Relaxed structures from a DFT study of Rh(CH2CHCH2)3 adsorbed on Rh(111) precovered with 7.6 CO per nm²

They can include metastable forms and reference structures, such as a clean host or a free molecule. Learned potentials proposed many of the starting structures, and made any amorphous part.

A slab (C21H15O12Rh101), relaxed in rev-vdW-DF2 with the first 50 atoms held:
149
Lattice="13.4753 0 0 -6.7377 11.67 0 0 0 27.5" pbc="T T F"
Rh 0 1.556 6
Rh 2.695 1.556 6
Rh 5.39 1.556 6
Rh 8.085 1.556 6
Rh 10.78 1.556 6
Rh -1.347 3.89 6
Rh 1.348 3.89 6
Rh 4.043 3.89 6
Rh 6.738 3.89 6
Rh 9.433 3.89 6
Rh -2.695 6.224 6
Rh 0 6.224 6
Rh 2.695 6.224 6
Rh 5.39 6.224 6
Rh 8.085 6.224 6
Rh -4.043 8.558 6
Rh -1.347 8.558 6
Rh 1.348 8.558 6
Rh 4.043 8.558 6
Rh 6.738 8.558 6
Rh -5.39 10.892 6
Rh -2.695 10.892 6
Rh 0 10.892 6
Rh 2.695 10.892 6
Rh 5.39 10.892 6
Rh 1.348 0.778 8.2
Rh 4.043 0.778 8.2
Rh 6.738 0.778 8.2
Rh 9.433 0.778 8.2
Rh 12.128 0.778 8.2
Rh 0 3.112 8.2
Rh 2.695 3.112 8.2
Rh 5.39 3.112 8.2
Rh 8.085 3.112 8.2
Rh 10.78 3.112 8.2
Rh -1.347 5.446 8.2
Rh 1.348 5.446 8.2
Rh 4.043 5.446 8.2
Rh 6.738 5.446 8.2
Rh 9.433 5.446 8.2
Rh -2.695 7.78 8.2
Rh 0 7.78 8.2
Rh 2.695 7.78 8.2
Rh 5.39 7.78 8.2
Rh 8.085 7.78 8.2
Rh -4.043 10.114 8.2
Rh -1.347 10.114 8.2
Rh 1.348 10.114 8.2
Rh 4.043 10.114 8.2
Rh 6.738 10.114 8.2
Rh -0.001 4.662 10.345
Rh 1.358 7.007 10.341
Rh 2.687 0.006 10.352
Rh 5.392 0.004 10.357
Rh 8.083 0.007 10.367
Rh 10.786 0.001 10.383
Rh 1.343 2.326 10.361
Rh 4.052 2.33 10.375
Rh 6.738 2.339 10.365
Rh 9.436 2.342 10.392
Rh 12.121 2.333 10.36
Rh 2.706 4.663 10.354
Rh 5.372 4.66 10.398
Rh 8.08 4.661 10.365
Rh 10.768 4.672 10.391
Rh -1.363 7.007 10.372
Rh 4.048 7.012 10.372
Rh 6.736 7.006 10.367
Rh 9.425 6.996 10.36
Rh -2.684 9.334 10.364
Rh -0.013 9.341 10.364
Rh 2.693 9.336 10.367
Rh 5.383 9.339 10.382
Rh 8.081 9.333 10.361
Rh 6.722 11.664 10.384
Rh 1.337 3.936 12.507
Rh 0.014 6.201 12.489
Rh -4.042 8.562 12.54
Rh 2.657 1.557 12.581
Rh 10.778 1.558 12.649
Rh -1.33 3.904 12.577
Rh 6.727 3.877 12.58
Rh 2.666 6.202 12.573
Rh 8.06 6.21 12.582
Rh -2.693 6.253 12.613
Rh 1.32 8.562 12.552
Rh 6.742 8.582 12.596
Rh -2.7 10.892 12.553
Rh -0.032 10.873 12.558
Rh 5.384 1.545 12.683
Rh 0.007 1.569 12.669
Rh 8.095 1.562 12.666
Rh 3.995 3.857 12.674
Rh 9.444 3.934 12.69
Rh 5.388 6.226 12.701
Rh -1.339 8.519 12.689
Rh 4.016 8.552 12.713
Rh -5.379 10.909 12.656
Rh 2.667 10.915 12.654
Rh 5.376 10.863 12.672
C -1.282 2.402 14.033
C 6.749 2.423 14.049
C 3.985 6.905 14.047
C -5.32 9.292 13.98
C 2.48 9.414 14.031
C -1.42 11.552 13.977
C 1.43 0.791 14.078
C 9.352 0.773 14.11
C 6.796 6.046 14.141
C 3.722 3.653 14.49
C 9.45 4.006 14.524
C 5.369 10.737 14.516
C -2.632 6.717 14.711
H 0.128 7.588 14.753
C -2.047 8.059 14.794
C -0.643 8.361 14.814
H -1.985 5.866 15.011
H -2.733 8.876 15.03
H -3.657 6.653 15.09
O -1.308 2.519 15.217
O 6.723 2.508 15.229
O 3.841 6.837 15.224
O -5.267 9.175 15.167
H -0.311 9.341 15.157
O 2.366 9.349 15.212
O -1.421 11.442 15.166
O 1.506 0.831 15.258
O 9.393 0.786 15.29
O 6.901 6.031 15.313
O 3.56 3.554 15.627
O 9.475 4.057 15.676
O 5.371 10.676 15.665
H -0.314 4.784 15.814
H 1.185 5.882 15.845
C 0.259 5.562 16.33
Rh -1.304 7.122 16.825
H -2.18 9.757 17.03
H -4.033 8.091 17.214
C 0.095 5.754 17.709
C -2.099 8.91 17.717
H -1.856 4.772 17.838
C -3.134 7.973 17.824
H 0.039 9.189 18.042
C -1.207 5.55 18.254
H 0.879 6.239 18.295
C -0.828 8.568 18.284
H -3.223 7.326 18.697
H -1.388 5.793 19.303
H -0.787 8.076 19.26

A slab (C21H15O12Rh101), relaxed in rev-vdW-DF2 with the first 50 atoms held:
149
Lattice="13.4753 0 0 -6.7377 11.67 0 0 0 27.5" pbc="T T F"
Rh 0 1.556 6
Rh 2.695 1.556 6
Rh 5.39 1.556 6
Rh 8.085 1.556 6
Rh 10.78 1.556 6
Rh -1.347 3.89 6
Rh 1.348 3.89 6
Rh 4.043 3.89 6
Rh 6.738 3.89 6
Rh 9.433 3.89 6
Rh -2.695 6.224 6
Rh 0 6.224 6
Rh 2.695 6.224 6
Rh 5.39 6.224 6
Rh 8.085 6.224 6
Rh -4.043 8.558 6
Rh -1.347 8.558 6
Rh 1.348 8.558 6
Rh 4.043 8.558 6
Rh 6.738 8.558 6
Rh -5.39 10.892 6
Rh -2.695 10.892 6
Rh 0 10.892 6
Rh 2.695 10.892 6
Rh 5.39 10.892 6
Rh 1.348 0.778 8.2
Rh 4.043 0.778 8.2
Rh 6.738 0.778 8.2
Rh 9.433 0.778 8.2
Rh 12.128 0.778 8.2
Rh 0 3.112 8.2
Rh 2.695 3.112 8.2
Rh 5.39 3.112 8.2
Rh 8.085 3.112 8.2
Rh 10.78 3.112 8.2
Rh -1.347 5.446 8.2
Rh 1.348 5.446 8.2
Rh 4.043 5.446 8.2
Rh 6.738 5.446 8.2
Rh 9.433 5.446 8.2
Rh -2.695 7.78 8.2
Rh 0 7.78 8.2
Rh 2.695 7.78 8.2
Rh 5.39 7.78 8.2
Rh 8.085 7.78 8.2
Rh -4.043 10.114 8.2
Rh -1.347 10.114 8.2
Rh 1.348 10.114 8.2
Rh 4.043 10.114 8.2
Rh 6.738 10.114 8.2
Rh 6.73 2.332 10.349
Rh 0.003 0.008 10.367
Rh 2.697 0 10.363
Rh 5.39 0.004 10.358
Rh 8.081 0.014 10.387
Rh 10.781 0.004 10.358
Rh 1.326 2.321 10.404
Rh 4.042 2.333 10.368
Rh 9.44 2.327 10.403
Rh 12.122 2.322 10.399
Rh -2.694 4.672 10.369
Rh -0.004 4.664 10.355
Rh 2.692 4.681 10.391
Rh 5.388 4.668 10.364
Rh 8.085 4.671 10.351
Rh -4.042 7.004 10.374
Rh -1.358 6.999 10.366
Rh 1.35 6.998 10.351
Rh 4.04 6.995 10.351
Rh 6.734 6.995 10.367
Rh -5.384 9.341 10.362
Rh -2.696 9.345 10.365
Rh -0.01 9.335 10.38
Rh 2.685 9.349 10.352
Rh 5.384 9.346 10.361
Rh 5.407 1.562 12.495
Rh 10.758 1.547 12.633
Rh -1.338 3.898 12.585
Rh 1.357 3.89 12.635
Rh 6.723 3.901 12.592
Rh 9.433 3.929 12.576
Rh 5.363 6.202 12.571
Rh 8.052 6.246 12.607
Rh 0.01 6.26 12.557
Rh -1.392 8.521 12.601
Rh 4.038 8.546 12.564
Rh -4.087 8.569 12.596
Rh 1.337 8.568 12.589
Rh 6.735 8.558 12.641
Rh -5.374 10.924 12.557
Rh 2.661 10.911 12.562
Rh 5.383 10.877 12.571
Rh -0.062 1.534 12.675
Rh 2.693 1.577 12.668
Rh 8.06 1.609 12.672
Rh 4.028 3.875 12.677
Rh 2.691 6.286 12.669
Rh -2.684 10.903 12.7
Rh -0.019 10.873 12.715
Rh -2.715 6.231 12.764
C 0.018 4.757 13.941
C 5.442 4.684 14.013
C 8.038 7.806 14.045
C 5.338 9.238 13.965
C 1.493 10.073 14.025
C -4.095 11.609 14.025
C 2.733 3.099 14.111
C 9.954 5.01 14.168
C -2.007 7.485 14.199
C -1.347 10.822 14.222
C 7.759 1.914 14.465
C 2.702 6.61 14.49
C 10.812 1.431 14.799
C 12.144 0.89 14.9
H 5.492 11.47 14.911
C -0.13 1.652 14.953
H 10.014 0.747 15.106
H 10.666 2.472 15.103
H -0.172 2.725 15.118
O -0.044 4.859 15.133
H 0.815 1.157 15.165
O 5.517 4.76 15.194
O 8.13 7.778 15.225
O 5.229 9.268 15.156
O 1.624 10.048 15.206
O -4.224 11.558 15.211
O 2.685 3.107 15.295
O 9.893 4.907 15.341
O -1.951 7.564 15.368
O -1.339 10.831 15.393
O 7.613 2.064 15.602
O 2.714 6.779 15.629
H 7.132 10.667 16.311
H -1.318 4.127 16.784
Rh 12.49 1.243 17.244
H 10.677 3.146 17.316
H 4.858 10.186 17.259
C 6.833 11.06 17.285
H 1.717 0.843 17.409
C -1.726 3.344 17.422
C 5.572 10.78 17.832
C 0.841 0.434 17.919
C -1.065 2.931 18.584
H -0.09 3.346 18.85
H 5.404 10.841 18.907
H 0.856 0.504 19.01
H 10.83 1.574 19.238
C 11.911 1.757 19.219
H 12.465 1.317 20.051

A slab (C21H15O12Rh101), relaxed in rev-vdW-DF2 with the first 50 atoms held:
149
Lattice="13.4753 0 0 -6.7377 11.67 0 0 0 27.5" pbc="T T F"
Rh 0 1.556 6
Rh 2.695 1.556 6
Rh 5.39 1.556 6
Rh 8.085 1.556 6
Rh 10.78 1.556 6
Rh -1.347 3.89 6
Rh 1.348 3.89 6
Rh 4.043 3.89 6
Rh 6.738 3.89 6
Rh 9.433 3.89 6
Rh -2.695 6.224 6
Rh 0 6.224 6
Rh 2.695 6.224 6
Rh 5.39 6.224 6
Rh 8.085 6.224 6
Rh -4.043 8.558 6
Rh -1.347 8.558 6
Rh 1.348 8.558 6
Rh 4.043 8.558 6
Rh 6.738 8.558 6
Rh -5.39 10.892 6
Rh -2.695 10.892 6
Rh 0 10.892 6
Rh 2.695 10.892 6
Rh 5.39 10.892 6
Rh 1.348 0.778 8.2
Rh 4.043 0.778 8.2
Rh 6.738 0.778 8.2
Rh 9.433 0.778 8.2
Rh 12.128 0.778 8.2
Rh 0 3.112 8.2
Rh 2.695 3.112 8.2
Rh 5.39 3.112 8.2
Rh 8.085 3.112 8.2
Rh 10.78 3.112 8.2
Rh -1.347 5.446 8.2
Rh 1.348 5.446 8.2
Rh 4.043 5.446 8.2
Rh 6.738 5.446 8.2
Rh 9.433 5.446 8.2
Rh -2.695 7.78 8.2
Rh 0 7.78 8.2
Rh 2.695 7.78 8.2
Rh 5.39 7.78 8.2
Rh 8.085 7.78 8.2
Rh -4.043 10.114 8.2
Rh -1.347 10.114 8.2
Rh 1.348 10.114 8.2
Rh 4.043 10.114 8.2
Rh 6.738 10.114 8.2
Rh -0.001 4.663 10.344
Rh 1.354 7.011 10.337
Rh 2.687 0.007 10.354
Rh 5.392 0.005 10.356
Rh 8.085 0.008 10.366
Rh 1.341 2.325 10.36
Rh 4.051 2.332 10.374
Rh 6.737 2.338 10.361
Rh 9.437 2.343 10.392
Rh 12.12 2.333 10.36
Rh 2.704 4.662 10.351
Rh 5.371 4.664 10.4
Rh 8.075 4.659 10.358
Rh 10.767 4.672 10.39
Rh -1.362 7.009 10.371
Rh 4.044 7.014 10.364
Rh 6.735 7.007 10.371
Rh 9.426 7.001 10.354
Rh -2.684 9.336 10.363
Rh -0.013 9.343 10.365
Rh 2.694 9.338 10.368
Rh 5.389 9.327 10.395
Rh 8.082 9.332 10.369
Rh 4.052 11.668 10.385
Rh 6.72 11.661 10.381
Rh 1.336 3.936 12.506
Rh 0.013 6.201 12.486
Rh -4.026 8.576 12.538
Rh 2.658 1.565 12.579
Rh -1.333 3.906 12.574
Rh 6.725 3.882 12.566
Rh 2.655 6.202 12.568
Rh 8.081 6.206 12.562
Rh -2.688 6.259 12.615
Rh 1.317 8.567 12.552
Rh -5.377 10.918 12.649
Rh -2.697 10.898 12.553
Rh -0.03 10.877 12.557
Rh 5.384 1.547 12.682
Rh 0.002 1.571 12.674
Rh 8.096 1.566 12.667
Rh 10.777 1.559 12.653
Rh 4.007 3.868 12.67
Rh 9.433 3.942 12.685
Rh 5.376 6.233 12.68
Rh -1.331 8.521 12.695
Rh 4 8.558 12.718
Rh 6.761 8.561 12.717
Rh 2.667 10.921 12.654
Rh 5.383 10.857 12.659
C -1.306 2.405 14.033
C 6.747 2.417 14.038
C 6.826 6.82 14.04
C 3.929 6.888 14.031
C -5.202 9.407 14.019
C 2.496 9.419 14.032
C -1.42 11.553 13.979
C 1.409 0.844 14.079
C 9.368 0.789 14.111
C 3.735 3.662 14.486
C 9.385 4.065 14.516
C 5.396 10.695 14.504
C -2.626 6.732 14.707
H 0.146 7.579 14.754
C -2.026 8.067 14.798
C -0.62 8.357 14.816
H -1.99 5.871 15.011
H -2.702 8.888 15.047
H -3.652 6.681 15.084
O -1.333 2.535 15.216
O 6.718 2.527 15.217
O 3.827 6.816 15.212
O 6.928 6.778 15.222
O -5.076 9.345 15.203
H -0.282 9.332 15.168
O 2.374 9.357 15.212
O -1.416 11.441 15.168
O 9.402 0.797 15.291
O 1.494 0.876 15.258
O 3.573 3.561 15.623
O 9.381 4.141 15.668
H -0.288 4.766 15.737
O 5.408 10.624 15.652
H 1.207 5.867 15.826
C 0.275 5.528 16.286
Rh -1.299 7.068 16.812
H -2.175 9.695 17.09
H -4.032 8.028 17.202
H -1.859 4.683 17.738
C 0.091 5.674 17.669
C -3.14 7.89 17.817
C -2.102 8.828 17.752
H 0.032 9.093 18.114
C -1.218 5.45 18.188
H 0.865 6.139 18.282
C -0.838 8.465 18.324
H -3.238 7.215 18.668
H -1.415 5.658 19.242
H -0.812 7.942 19.283

A slab (C21H15O12Rh101), relaxed in rev-vdW-DF2 with the first 50 atoms held:
149
Lattice="13.4753 0 0 -6.7377 11.67 0 0 0 27.5" pbc="T T F"
Rh 0 1.556 6
Rh 2.695 1.556 6
Rh 5.39 1.556 6
Rh 8.085 1.556 6
Rh 10.78 1.556 6
Rh -1.347 3.89 6
Rh 1.348 3.89 6
Rh 4.043 3.89 6
Rh 6.738 3.89 6
Rh 9.433 3.89 6
Rh -2.695 6.224 6
Rh 0 6.224 6
Rh 2.695 6.224 6
Rh 5.39 6.224 6
Rh 8.085 6.224 6
Rh -4.043 8.558 6
Rh -1.347 8.558 6
Rh 1.348 8.558 6
Rh 4.043 8.558 6
Rh 6.738 8.558 6
Rh -5.39 10.892 6
Rh -2.695 10.892 6
Rh 0 10.892 6
Rh 2.695 10.892 6
Rh 5.39 10.892 6
Rh 1.348 0.778 8.2
Rh 4.043 0.778 8.2
Rh 6.738 0.778 8.2
Rh 9.433 0.778 8.2
Rh 12.128 0.778 8.2
Rh 0 3.112 8.2
Rh 2.695 3.112 8.2
Rh 5.39 3.112 8.2
Rh 8.085 3.112 8.2
Rh 10.78 3.112 8.2
Rh -1.347 5.446 8.2
Rh 1.348 5.446 8.2
Rh 4.043 5.446 8.2
Rh 6.738 5.446 8.2
Rh 9.433 5.446 8.2
Rh -2.695 7.78 8.2
Rh 0 7.78 8.2
Rh 2.695 7.78 8.2
Rh 5.39 7.78 8.2
Rh 8.085 7.78 8.2
Rh -4.043 10.114 8.2
Rh -1.347 10.114 8.2
Rh 1.348 10.114 8.2
Rh 4.043 10.114 8.2
Rh 6.738 10.114 8.2
Rh 1.355 7.007 10.347
Rh 2.688 0.005 10.359
Rh 5.391 0.006 10.356
Rh 10.778 0.005 10.38
Rh 13.458 0 10.39
Rh 1.343 2.324 10.368
Rh 4.053 2.329 10.381
Rh 6.735 2.341 10.368
Rh 9.433 2.339 10.386
Rh 12.122 2.335 10.365
Rh -0.004 4.666 10.351
Rh 2.701 4.663 10.357
Rh 5.371 4.657 10.398
Rh 8.081 4.657 10.373
Rh 10.77 4.675 10.392
Rh -1.363 7.011 10.378
Rh 4.053 7.01 10.367
Rh 6.739 7.002 10.368
Rh 9.427 6.998 10.363
Rh -5.391 9.335 10.36
Rh -2.691 9.337 10.363
Rh -0.01 9.336 10.367
Rh 2.699 9.336 10.365
Rh 5.393 9.344 10.367
Rh 1.343 11.669 10.365
Rh 1.339 3.948 12.511
Rh 0.018 6.227 12.498
Rh -4.047 8.572 12.536
Rh -0.026 10.868 12.501
Rh 10.75 1.539 12.596
Rh 2.656 1.564 12.59
Rh -1.334 3.897 12.601
Rh 6.721 3.868 12.583
Rh 2.668 6.22 12.576
Rh 8.064 6.207 12.587
Rh -2.687 6.255 12.607
Rh 4.052 8.547 12.614
Rh 1.338 8.566 12.577
Rh 6.743 8.587 12.587
Rh -2.674 10.905 12.568
Rh 5.383 1.536 12.72
Rh -0.008 1.581 12.721
Rh 8.075 1.555 12.676
Rh 3.992 3.873 12.681
Rh 9.448 3.923 12.686
Rh 5.394 6.22 12.707
Rh -1.351 8.547 12.692
Rh -5.392 10.919 12.651
Rh 2.662 10.899 12.702
Rh 5.362 10.871 12.673
C 3.978 7.001 14.014
C -5.352 9.301 13.971
C 4.779 0.213 14.139
C 1.407 0.765 14.087
C 9.418 0.838 14.093
C 6.751 2.386 14.074
C -0.889 2.689 14.148
C 6.798 6.031 14.144
C 2.076 9.619 14.125
C 3.716 3.726 14.5
C 9.523 3.977 14.519
C 5.304 10.729 14.515
C -2.631 6.707 14.711
H 0.041 7.868 14.833
C -2.173 8.095 14.79
C -0.815 8.545 14.854
H -1.914 5.914 15.004
H -2.942 8.844 14.993
H -3.648 6.557 15.085
O 3.841 7.023 15.195
O 8.168 9.186 15.16
H -0.613 9.566 15.18
O 4.821 0.069 15.311
O 1.522 0.795 15.264
O 9.504 0.89 15.272
O 6.758 2.508 15.251
O -0.984 2.747 15.324
O 6.905 6.011 15.317
O 2.053 9.527 15.302
O 3.556 3.653 15.64
O 9.583 4.02 15.671
O 5.283 10.648 15.663
H -0.139 5.03 15.837
H 1.24 6.274 15.908
C 0.342 5.855 16.37
Rh -1.387 7.236 16.843
H -2.557 9.756 17.036
H -4.213 7.894 17.175
C 0.13 6.013 17.747
C -2.394 8.92 17.721
H -1.709 4.831 17.826
C -3.32 7.873 17.803
H -0.307 9.431 18.098
C -1.154 5.669 18.263
C -1.106 8.716 18.317
H 0.846 6.572 18.355
H -3.355 7.216 18.673
H -1.382 5.88 19.31
H -1.034 8.226 19.292

A slab (C21H15O12Rh101, net moment 0.6 μB), relaxed in rev-vdW-DF2 with the first 50 atoms held:
149
Lattice="13.4753 0 0 -6.7377 11.67 0 0 0 27.5" pbc="T T F"
Rh 0 1.556 6
Rh 2.695 1.556 6
Rh 5.39 1.556 6
Rh 8.085 1.556 6
Rh 10.78 1.556 6
Rh -1.347 3.89 6
Rh 1.348 3.89 6
Rh 4.043 3.89 6
Rh 6.738 3.89 6
Rh 9.433 3.89 6
Rh -2.695 6.224 6
Rh 0 6.224 6
Rh 2.695 6.224 6
Rh 5.39 6.224 6
Rh 8.085 6.224 6
Rh -4.043 8.558 6
Rh -1.347 8.558 6
Rh 1.348 8.558 6
Rh 4.043 8.558 6
Rh 6.738 8.558 6
Rh -5.39 10.892 6
Rh -2.695 10.892 6
Rh 0 10.892 6
Rh 2.695 10.892 6
Rh 5.39 10.892 6
Rh 1.348 0.778 8.2
Rh 4.043 0.778 8.2
Rh 6.738 0.778 8.2
Rh 9.433 0.778 8.2
Rh 12.128 0.778 8.2
Rh 0 3.112 8.2
Rh 2.695 3.112 8.2
Rh 5.39 3.112 8.2
Rh 8.085 3.112 8.2
Rh 10.78 3.112 8.2
Rh -1.347 5.446 8.2
Rh 1.348 5.446 8.2
Rh 4.043 5.446 8.2
Rh 6.738 5.446 8.2
Rh 9.433 5.446 8.2
Rh -2.695 7.78 8.2
Rh 0 7.78 8.2
Rh 2.695 7.78 8.2
Rh 5.39 7.78 8.2
Rh 8.085 7.78 8.2
Rh -4.043 10.114 8.2
Rh -1.347 10.114 8.2
Rh 1.348 10.114 8.2
Rh 4.043 10.114 8.2
Rh 6.738 10.114 8.2
Rh 5.386 4.669 10.346
Rh 1.344 7.004 10.348
Rh 2.699 0.005 10.362
Rh 10.777 0.01 10.37
Rh 1.341 2.335 10.363
Rh 4.039 2.334 10.364
Rh 6.739 2.337 10.364
Rh 9.42 2.334 10.362
Rh 12.115 2.329 10.386
Rh -0.009 4.661 10.365
Rh 2.694 4.669 10.362
Rh 8.085 4.669 10.373
Rh 10.772 4.673 10.356
Rh -4.045 7.021 10.395
Rh -1.346 7.005 10.362
Rh 4.039 6.998 10.355
Rh 6.735 7.004 10.36
Rh -2.699 9.332 10.362
Rh -0.002 9.333 10.368
Rh 2.698 9.34 10.36
Rh 5.393 9.342 10.355
Rh 8.082 9.334 10.364
Rh -6.737 11.668 10.362
Rh -1.346 11.665 10.378
Rh 1.327 11.663 10.383
Rh 2.72 1.55 12.577
Rh 8.075 1.56 12.584
Rh -1.332 3.87 12.584
Rh 4.04 3.924 12.591
Rh 6.699 3.882 12.587
Rh 9.45 3.917 12.585
Rh -2.705 6.216 12.639
Rh 2.676 6.227 12.584
Rh 5.39 6.22 12.584
Rh -0.001 6.253 12.588
Rh 1.367 8.544 12.585
Rh -1.354 8.574 12.579
Rh 4.062 8.553 12.585
Rh 6.718 8.554 12.58
Rh -5.408 10.895 12.594
Rh -2.698 10.904 12.592
Rh 2.701 10.909 12.586
Rh 5.39 10.896 12.577
Rh 0.009 1.567 12.651
Rh 5.376 1.565 12.661
Rh 10.73 1.561 12.682
Rh 1.339 3.89 12.656
Rh 8.086 6.213 12.671
Rh -4.05 8.62 12.673
Rh 0.003 10.863 12.7
C 2.76 9.31 13.949
C 3.978 0.826 14.037
C 6.742 2.381 14.008
C 2.724 4.688 14
C -1.315 6.997 13.969
C 6.687 6.995 14.007
C 6.754 11.631 14.005
C 0.002 3.142 14.055
C 9.429 5.398 14.068
C 10.451 1.592 14.509
C -4.04 8.92 14.496
C -0.12 10.647 14.522
O 2.761 9.358 15.139
O 3.897 0.758 15.216
O 6.848 2.405 15.189
O -0.111 3.192 15.235
O 2.802 4.73 15.186
O -1.274 7.076 15.159
O 6.604 7.069 15.187
O 6.727 11.548 15.187
O 9.453 5.313 15.25
O -4.026 9.068 15.639
O 10.307 1.618 15.652
O -0.192 10.51 15.666
H 1.026 7.78 16.198
H -1.467 4.965 16.654
H 1.982 6.326 16.836
C 1.386 7.212 17.054
H 0.944 4.361 17.159
H -1.441 8.771 17.366
C -1.655 4.867 17.727
H -2.609 7.38 17.683
H -2.704 4.912 18.026
C -1.755 7.963 18.028
C 0.659 4.376 18.213
C 1.408 7.816 18.326
H 1.076 8.853 18.421
Rh -0.228 6.386 18.481
C -0.701 4.253 18.564
H 1.427 4.049 18.916
H 2.318 6.182 19.442
C -1.384 7.991 19.384
C 1.65 7.042 19.485
H -0.986 3.898 19.557
H -0.767 8.811 19.76
H -2.432 6.19 20.027
C -1.572 6.841 20.192
H 1.54 7.505 20.468
H -1.142 6.816 21.195

A slab (C21H15O12Rh101), relaxed in rev-vdW-DF2 with the first 50 atoms held:
149
Lattice="13.4753 0 0 -6.7377 11.67 0 0 0 27.5" pbc="T T F"
Rh 0 1.556 6
Rh 2.695 1.556 6
Rh 5.39 1.556 6
Rh 8.085 1.556 6
Rh 10.78 1.556 6
Rh -1.347 3.89 6
Rh 1.348 3.89 6
Rh 4.043 3.89 6
Rh 6.738 3.89 6
Rh 9.433 3.89 6
Rh -2.695 6.224 6
Rh 0 6.224 6
Rh 2.695 6.224 6
Rh 5.39 6.224 6
Rh 8.085 6.224 6
Rh -4.043 8.558 6
Rh -1.347 8.558 6
Rh 1.348 8.558 6
Rh 4.043 8.558 6
Rh 6.738 8.558 6
Rh -5.39 10.892 6
Rh -2.695 10.892 6
Rh 0 10.892 6
Rh 2.695 10.892 6
Rh 5.39 10.892 6
Rh 1.348 0.778 8.2
Rh 4.043 0.778 8.2
Rh 6.738 0.778 8.2
Rh 9.433 0.778 8.2
Rh 12.128 0.778 8.2
Rh 0 3.112 8.2
Rh 2.695 3.112 8.2
Rh 5.39 3.112 8.2
Rh 8.085 3.112 8.2
Rh 10.78 3.112 8.2
Rh -1.347 5.446 8.2
Rh 1.348 5.446 8.2
Rh 4.043 5.446 8.2
Rh 6.738 5.446 8.2
Rh 9.433 5.446 8.2
Rh -2.695 7.78 8.2
Rh 0 7.78 8.2
Rh 2.695 7.78 8.2
Rh 5.39 7.78 8.2
Rh 8.085 7.78 8.2
Rh -4.043 10.114 8.2
Rh -1.347 10.114 8.2
Rh 1.348 10.114 8.2
Rh 4.043 10.114 8.2
Rh 6.738 10.114 8.2
Rh -0.004 0.021 10.419
Rh 2.699 0.005 10.364
Rh 5.389 0.002 10.369
Rh 8.074 0.002 10.371
Rh 10.771 0.004 10.363
Rh -1.344 2.338 10.35
Rh 1.339 2.341 10.38
Rh 4.041 2.325 10.368
Rh 6.729 2.338 10.363
Rh 9.43 2.334 10.373
Rh 0.002 4.675 10.367
Rh 2.682 4.661 10.382
Rh 5.387 4.66 10.367
Rh 8.088 4.664 10.374
Rh 10.771 4.666 10.358
Rh -1.344 7.017 10.367
Rh 1.349 7.005 10.356
Rh 4.043 6.998 10.365
Rh 6.736 6.996 10.368
Rh 9.423 7.011 10.353
Rh -2.693 9.33 10.375
Rh -0.003 9.33 10.38
Rh 2.694 9.332 10.362
Rh 5.391 9.341 10.361
Rh 8.073 9.337 10.379
Rh 10.779 1.522 12.549
Rh -1.356 3.91 12.534
Rh 4.081 8.587 12.503
Rh 2.662 1.535 12.561
Rh 8.097 1.562 12.649
Rh 1.314 3.862 12.61
Rh 4.012 3.896 12.641
Rh 6.753 3.866 12.575
Rh -2.696 6.217 12.573
Rh 0.002 6.226 12.621
Rh 2.706 6.231 12.635
Rh -4.073 8.561 12.608
Rh 1.368 8.561 12.649
Rh 6.706 8.6 12.565
Rh -5.419 10.872 12.608
Rh -2.744 10.87 12.577
Rh -0.014 10.862 12.633
Rh 5.415 10.865 12.594
Rh 5.384 1.543 12.732
Rh -0.04 1.582 12.702
Rh 9.445 3.882 12.68
Rh 5.387 6.208 12.706
Rh 8.058 6.224 12.652
Rh -1.381 8.572 12.679
Rh 2.686 10.889 12.699
C 9.513 0.855 14.039
C 3.918 2.364 14.018
C -1.377 5.531 14.007
C -3.999 6.958 13.991
C -1.375 11.505 14.035
C 6.861 2.422 14.072
C 3.962 5.429 14.099
C 1.388 6.976 14.063
C 1.438 9.995 14.115
C 6.766 5.918 14.163
C 9.49 3.907 14.524
C -1.376 8.537 14.525
C -0.724 2.009 14.735
C 1.162 3.689 14.727
C 0.652 2.337 14.766
H 4.351 8.234 14.759
H -1.455 2.812 14.873
Rh 6.767 10.052 14.893
H 1.355 1.551 15.031
H 12.435 1.037 15.101
H 2.162 3.814 15.139
H 0.475 4.462 15.068
H -3.999 9.336 15.102
O 9.62 0.93 15.22
O 3.804 2.292 15.198
O 6.854 2.503 15.249
O -1.403 5.423 15.187
O -3.913 6.939 15.176
O 1.365 6.963 15.244
H 4.006 10.619 15.202
O -1.47 11.435 15.213
O 3.942 5.422 15.28
O 6.79 5.814 15.335
O 1.394 10.024 15.293
H 2.501 0.07 15.355
C 4.983 8.728 15.511
O 9.522 3.925 15.673
O -1.367 8.502 15.673
C -4.745 9.714 15.803
C 4.749 10.082 15.789
C -4.917 11.1 15.915
H 7.847 7.771 16.175
H 5.436 8.037 16.223
C 7.802 8.833 16.402
C 5.597 10.802 16.657
H 12.18 0.206 16.767
H -5.388 11.546 16.791
H 7.377 9.08 17.375
H 6.028 10.321 17.533
